We ran AM05 on Sn5S3Te2 in C2/m and found that its calculated band gap is 0.00 eV.

We ran TM on ZrPtS3Se in Cm and found that its electron effective mass is 0.48 electron masses.